Computed values

## Co(CO)3(NO) on clean Mo(110), adsorbed without dissociation, 0.89/nm²
r²SCAN+rVV10 results
shortest Co-Mo bond length between adsorbate and surface: 2.56 angstrom
shortest O-Mo bond length between adsorbate and surface: 2.06 angstrom
shortest C-Mo bond length between adsorbate and surface: 2.19 angstrom
shortest N-Mo bond length between adsorbate and surface: 2.10 angstrom
maximum adsorption-induced Co–N bond length change: 0.248 angstrom
maximum adsorption-induced N–O bond length change: 0.211 angstrom